Simulation summary

| Crystal | Space group | System | Theory | Remark | a<sub>iso</sub>(⁷³Ge) [MHz] | b(⁷³Ge) (hyperfine tensor with A∥ = a + 2b) [MHz] |
|---|---|---|---|---|---|---|
| diamond-cubic Ge | Fd-3m | P on Ge's site next to a vacancy of Ge, at the measured lattice, charge -2, spin 1/2, about Cs symmetry, nucleus: Ge with 4 Ge at 2.46 to 2.51 Å, 4.43 Å from the atom with the most spin, mean of 2 alike | r2SCAN on HSE06 geometries | probably depends on the cell's size; sensitive to the k-mesh; the isotropic part lacks core polarization | -8.34 | -0.93 |